Computed values

r2SCAN+D3(BJ) predicts that zinc blende MgSe [F4̄3m, No. 216] (biaxially strained by -1.2% in the (111) plane) has a strain energy per atom of 2.192 meV/atom and an average of the two in-plane principal stresses (tension taken as positive) of -1.144 GPa.
DFT (LDA) gives Ga₄Te₃Se [P3m1, No. 156] (shear strain of +0.75% between the [0001] and [112̄0] directions) a strain energy per atom of 0.050 meV/atom and a shear stress τ of 0.075 GPa.
DFT (LDA) predicts that open-framework Si (Si24) [Cmcm] (+1.6% uniaxial strain along [010]) has a strain energy per atom of 3.030 meV/atom and a σ_uniaxial (tensile > 0) of 2.862 GPa.
PET-OMat-S+D3(BJ) (machine-learned potential) gives K₃CsH₄ [I4/mmm, No. 139] (biaxially strained by +0.8% in the (001) plane) a strain energy per atom of 0.324 meV/atom and an average of the two in-plane principal stresses (tension taken as positive) of 0.257 GPa.
DFT-r2SCAN gives orthorhombic TaLaO₄ (-3.6% (010) biaxial strain, out-of-plane dimension fixed) a strain energy per atom of 57.45 meV/atom and an average of the two in-plane principal stresses (tension taken as positive) of -20.38 GPa.
MACE-MPA-0 (machine-learned potential) gives Cd₄RbP₂As [R3̄m, No. 166] (biaxially strained by +0.5% in the (0001) plane) a strain energy per atom of 0.351 meV/atom and an average of the two in-plane principal stresses (tension taken as positive) of 0.414 GPa.
Tersoff (force field) predicts that SiGe [P3m1, No. 156] (biaxially strained by +3% in the (0001) plane) has a strain energy per atom of 22.74 meV/atom and an average of the two in-plane principal stresses (tension taken as positive) of 5.444 GPa.
MACE-MPA-0 (machine-learned potential) gives Fe₂BaC₂ [I4/mmm, No. 139] (biaxially strained by +3% in the (001) plane) a strain energy per atom of 24.51 meV/atom and an average of the two in-plane principal stresses (tension taken as positive) of 9.187 GPa.